NbWC2 [Imm2]
functional: r²SCAN
ρ: 11.38 g/cc
average nearest-neighbor distance: 2.197 Å
W–neighbour distance averaged over the 6 closest atoms: 2.224 Å
Nb–neighbour distance averaged over the 6 closest atoms: 2.248 Å

KAlSe2 [C2/c]
functional: HSE
ρ: 3.003 g/cc
average nearest-neighbor distance: 2.633 Å
cell parameter a: 8.343 Å
b lattice parameter: 11.20 Å
lattice parameter c: 6.115 Å
conventional unit cell angle β: 119.9 degrees